First-principles data

Calculations on a recoiling Al atom in AlF3 (α-AlF3 structure, bonded to 6 F, 176-atom cell at 0 K, kicked along [-0.73 1 -0.27 0.68], 43° from pointing at a bonded neighbour, on a line that passes 0.8 Å from the F atom 3.6 Å ahead) with r²SCAN molecular dynamics (remark: not checked against measurements) yield a displacement threshold T_d for residual damage of any type of 28.4 eV and a displacement threshold T_d for generating any Frenkel pair of 28.4 eV.
With HSE06 (partly with r²SCAN force constants) + T-matrix and Boltzmann transport, we obtain for a copper-for-tin substitution (CuSn) in cassiterite (SnO2) (q = -1, S = 2/2, n_def = 1×10²⁰ cm⁻³, without phonon–carrier scattering, orientational average) (remark: the same calculation in r2SCAN missed its lab check on dopants that give free carriers; leaves out scattering by the defect's spin or reorientation) a phonon thermal conductivity at room temperature with the defect's mass mismatch but unchanged force constants of 44.0 W m-1 K-1.
With r2SCAN, we obtain for zinc blende AlN with Ga on 4.17% of the cation sites and Gd on 4.17% of the cation sites (stress-free, one quasi-random Al44Ga2Gd2N48 cell) (remark: not checked against measurements) a lattice constant a of 4.415 Å.
Calculations on the oxidation of SiHF2-SiH3 (a cluster analogue of silicon) at its Si-Si linkage by H2O2 plus HF in aqueous media (multi-step oxidation pathway, 3 extra explicit waters, 1 mol L⁻¹ pre-associated etchant) with ωB97M-V/C-PCM//B3LYP-D4 (remark: this method missed its lab check; the change with temperature is unreliable) yield a log10 of the per-bond transition state theory rate in s⁻¹ at 80 °C with 1 M preformed etchant complex of 1.3.
With RPBE//rev-vdW-DF2, we obtain for the reaction ScSi(s) + SiH3N(CH3)2(g) → ScN(s) + 2 SiC(s) + 9/2 H2(g) (remark: not checked against measurements) a reaction energy (electronic) of -1.28 eV, a reaction free energy at 200 °C with each gas at 1 bar of -3.58 eV, a reaction free energy at 300 °C with each gas at 1 bar of -3.90 eV and a reaction free energy at 400 °C with each gas at 1 bar of -4.24 eV.
Calculations on the gas-phase protolysis Ru(CH2CHCH2)2(cod) + CH3OH → Ru(CH2CHCH2)(CH3O)(cod) + CH3CHCH2 (cod: 1,5-cyclooctadiene) with ωB97M-V//ωB97X-D3(BJ) (remark: this method missed its lab check on transition metals' reaction enthalpies) yield an enthalpy of reaction at 298 K of 57.1 kJ/mol, a Gibbs free energy of reaction at 100 °C and 1 bar of 46.9 kJ/mol, a Gibbs free energy of reaction at 200 °C and 1 bar of 44.4 kJ/mol, a Gibbs free energy of reaction at 300 °C and 1 bar of 41.9 kJ/mol and a Gibbs free energy of reaction at 400 °C and 1 bar of 39.4 kJ/mol.
With r2SCAN, we obtain for interstitial B near the interface of SiO2 on Si3N4 (1.1 Å into the amorphous Si3N4 from interface 2, bonded to 1 N + 2 O at charge +3, bonded to 1 N + 1 O + 1 Si at charge -1, Fermi level at the VBM of amorphous Si3N4, against α-rhombohedral B) (remark: one site in one model; includes a wider rearrangement of the stack; not converged with the cell's size; not checked against measurements) a defect formation energy in charge state -1 of 3.37 eV.
With LAK ΔSCF on r²SCAN geometries, we obtain for In-Ga-Zn oxide (amorphous, 3:1:1 metal atomic ratio) (defect-free) (remark: such values missed their lab check; a learned potential made the glass) a change in the mean O 1s − In 3d binding-energy difference relative to crystalline In2O3, highest of 8 quenched samples of 0.05 eV, a 1σ of Δ⟨E_B(O 1s) − E_B(In 3d)⟩ over 8 quenched samples of 0.04 eV, an average over 8 quenched samples of the change in the mean O 1s less Zn 2p binding-energy difference relative to crystalline ZnO of -0.42 eV, a lowest value over 8 quenched samples of the change in the mean O 1s less Zn 2p binding-energy difference relative to crystalline ZnO of -0.56 eV, a change in the mean O 1s − Zn 2p binding-energy difference relative to crystalline ZnO, highest of 8 quenched samples of -0.33 eV and a 1σ of Δ⟨E_B(O 1s) − E_B(Zn 2p)⟩ over 8 quenched samples of 0.08 eV.
With transition-state theory with Eckart tunneling on PW6B95-D3(BJ)//ωB97X-D3(BJ), we obtain for the gas-phase formation of SiH3Br and HBr from SiH2Br2 and H2 by protonolysis (remark: the same calculation in ωB97M-V missed its lab check on rates) a log10 of the bimolecular rate constant in cm³/(molecule·s) at 100 °C (high-pressure limit) of -40.2, a log10 of the bimolecular rate constant in cm³/(molecule·s) at 200 °C (high-pressure limit) of -34.2, a log10 of the bimolecular rate constant in cm³/(molecule·s) at 300 °C (high-pressure limit) of -30.2 and a log10 of the bimolecular rate constant in cm³/(molecule·s) at 400 °C (high-pressure limit) of -27.4.
With r2SCAN, we obtain for the calcium-hydrogen pair (Ca_{Al}–H_{i}) in corundum (Al2O3) (ground-state structure at each charge state q) (remark: the supercell may bias an open shell's anisotropy; not checked against measurements) a lowest eigenvalue of the elastic dipole tensor in charge state +2, with the Fermi level at the VBM (positive for lattice expansion) of 16.8 eV, an intermediate principal component of the defect elastic dipole in charge state +2, Fermi energy at the valence-band maximum, positive for a defect that expands the host of 23.8 eV and a most positive principal value of the elastic dipole tensor for charge state +2, Fermi level pinned at the VBM (positive for an expansive defect) of 38.8 eV.
With rev-vdW-DF2, we obtain for an ordered monolayer of the sulfonic acid C18H38O3S (R-SO3H → RSO3* + H*, R = octadecyl, H* on a surface anion) on adsorbate-free AlN(10-10) (1-molecule cell, 3.24 molecules/nm²) (remark: this kind of calculation missed its lab check) a molecular layer thickness, taken as the vertical distance from the uncoated surface's top atom to the layer's top atom, H not counted of 17.2 Å.
With r²SCAN ΔSCF, we obtain for an O atom (neighbours Ga at 1.80 Å (which has 4 O), Ga at 1.83 Å (5 O), Zn at 2.07 Å (4 O)) in gallium zinc oxide (amorphous, 5 Ga per 1 Zn) (defect-free, melt-quenched sample 4) (remark: not checked against measurements; a learned potential made the glass) an O 1s core-level binding energy shift relative to the O average in the defect-free film of -0.15 eV.
With ωB97X-D3(BJ), we obtain for the gas-phase ligand exchange Cu(dmap)2 + SiH3N(CH3)2 → Cu(N(CH3)2)(dmap) + SiH3OCH(CH2N(CH3)2)(CH3) (dmap: 1-dimethylamino-2-propoxide) a r_Cu–N (new bond in product 1) of 1.81 Å, a Mayer bond order of the first product's new copper–nitrogen bond of 1.04, a Hirshfeld charge of Cu in the first product of 0.49 e, a r(Si–O) for the bond formed in the second product of 1.66 Å, a Si–O Mayer bond order in the second product (new bond) of 1.21 and a q_Hirshfeld(Si) in product 2 of 0.32 e.
Calculations on the reaction Ru(Me-amd)2(CO)2* → Ru(CH3NC(CH3)NCH2)(Me-amd)(CO)2* + H* on Ru(0001) precovered with 15.7 Zn per nm² (1.59 nm² cell, Me-amd: N,N'-dimethylacetamidinate) with rev-vdW-DF2 yield a transition-state C–H bond length for the bond being broken of 2.23 Å, an imaginary frequency of the transition state (magnitude, rigid slab) of 298 1/cm, a net Bader charge on the adsorbate in the activated complex of 0.00 e and a ZPE difference between transition state and initial state of -0.19 eV.
Calculations on the etch step (*Si)(*SiF)2SiF + H(g) → Si-H-Si, with the radical bridging the two atoms whose bond has parted (H• breaking the Si-Si chain bond) on fluorine-terminated silicon (110) with one Si-F bond per top-layer atom (in-plane cell area of 1.25 nm²) with r²SCAN+rVV10 yield a newly formed Si–H bond distance in the product state of 1.63 Å.
Calculations on an O vacancy with added F near the interface of amorphous Al2O3 on amorphous SiO2 (2.6 Å into the amorphous Al2O3 from interface 1) with HSE06 (remark: one site in one model; a metastable level; the glass itself may hold the carrier; this method missed its lab check) yield a thermodynamic transition level ε(+1/0) relative to the valence band maximum of amorphous Al2O3 of 5.07 eV.
With HSE06, we obtain for a technetium-for-zirconium substitution (TcZr) in monoclinic ZrO2 in P21/c (charge -1, spin 1, about C1 symmetry, nucleus: Tc with 6 O at 2.00 to 2.22 Å, part of the defect and with the most spin) (remark: transition-metal guests' couplings missed their lab check; the orbital term is left out, and may be large) a ⁹⁹Tc Fermi-contact hyperfine constant of -350 MHz and a ⁹⁹Tc dipolar hyperfine constant b (A∥ = a + 2b) of 76.5 MHz.
With r²SCAN on rescaled RPBE geometries, we obtain for sulfur at an interstitial site (S_{i}) in Co in Fm-3m (FM, lowest-energy site, S coordinated by 6 Co, relative to S2 gas) (remark: not checked against measurements; this functional tends to overestimate metals' moments) an energy of solution ΔE_sol (ZPE not included) of 2.39 eV and an E_sol incl. RPBE ZPE of 2.45 eV.
With r²SCAN ΔSCF on r²SCAN+rVV10 geometries, we obtain for a Cl atom (in Cl3Si; bonded to Si; one of 2 alike) of reacted SiCl4 (split into Cl3Si (on S and Zn) and Cl (on Zn)) on bare zinc-blende ZnS(110) (0.82 nm⁻² coverage) (remark: not checked against measurements; other products may be lower) a Cl 2p3/2 binding energy shift relative to Cl bonded to Si in gas-phase SiCl4 of -1.63 eV, an initial-state contribution to the Cl 2p3/2 core-level shift relative to Cl bonded to Si in gas-phase SiCl4 of -0.43 eV and a screening contribution to the Cl 2p3/2 binding energy shift with respect to Cl bound to Si in gaseous SiCl4 of -1.20 eV.
With transition-state theory on PBEsol, we obtain for a single molybdenum adatom at a close-packed step of Nb(110) (remark: the same calculation in r2SCAN+rVV10 missed its lab check on barriers; the adatom is metastable, as it's lower once it enters or rearranges the surface) an interlayer mass-transport rate per path, hopping mechanism, downward, at 25 °C of 3.9e-16 s⁻¹, an interlayer mass-transport rate per path, hopping mechanism, downward, at 100 °C of 1.5e-10 s⁻¹, an interlayer mass-transport rate per path, hopping mechanism, downward, at 250 °C of 0.00033 s⁻¹ and an interlayer mass-transport rate per path, hopping mechanism, downward, at 400 °C of 1.1 s⁻¹.
With PBEsol on HSE06 geometries, we obtain for an O vacancy (charge +2; 2.7 Å into the amorphous HfO2 from the interface; nearest its centre are O at 1.0 Å, Hf at 2.2 Å and Hf at 2.3 Å) in a stack of Si(001) with an overlayer of HfO2 (remark: atoms' shifts narrowly missed their lab check; one small model of the interface; includes a wider rearrangement of the stack; atoms move off their sites) a defect-induced initial-state Hf 4f core-level shift for one atom 2.8 Å from the defect center of 0.67 eV, an initial-state O 1s core-electron binding energy shift (ΔCEBE) induced by the defect on one atom lying 2.9 Å from its centre, the 3rd of 3 classes at that radius from highest to lowest value of 0.21 eV, a change in O 1s binding energy on introducing the defect (initial-state model, single-atom value, 2nd highest among 3 kinds of site 2.9 Å from the defect centre) of 0.28 eV, an initial-state O 1s BE shift due to the defect for the atom with the highest of 3 distinct values 2.9 Å from its center of 0.49 eV, a defect-induced initial-state Hf 4f core-level shift for one atom 3.0 Å from the defect center of 0.24 eV and a defect-induced initial-state O 1s core-level shift for one atom 3.0 Å from the defect center of 0.25 eV.
Calculations on the surface reaction CH3CH2I(ads) → CH2CH2I(ads) + H(ads) on Cp-covered Rh(111) (1.9 Cp nm⁻²) (A = 1.57 nm²) with RPBE//rev-vdW-DF2 (remark: any barrier to entering the layer is left out; only an estimate, as no saddle converged; further bonds break past the saddle) yield a transition-state energy relative to the gas-phase reactant of 1.22 eV.
With r2SCAN, we obtain for an In atom (bonded to 6 O; to 5 O without the defect; 2.84 Å from the defect) at two interstitial H from a split H2 (charge 0; as one H on metal and a hydroxyl; the metals nearest to either H are In at 1.8 Å, Ga at 2.6 Å, In at 2.7 Å, In at 2.7 Å and In at 2.8 Å) in indium gallium oxide (amorphous, 2 In per 1 Ga) (remark: such values missed their lab check, which had only other elements; a learned potential made the glass; the sign means little, as η is near 1) an indium-115 quadrupolar coupling C_Q of 138 MHz and an EFG asymmetry parameter η of 0.92.
With PBEsol, we obtain for diffusion of P along the coincidence interface between Rh(111) and N-terminated TiN(111) (lattices matched 16:13 by surface cells, in-plane rotation 13.9°, TiN lattice strained to fit by -0.4% and -0.4%) (remark: the same calculation in r2SCAN missed its lab check; an idealized interface) a migration energy of the substitutional phosphorus–rhodium vacancy complex along [-101] of 0.81 eV and a migration energy of the substitutional phosphorus–rhodium vacancy complex along [1-21] of 0.81 eV.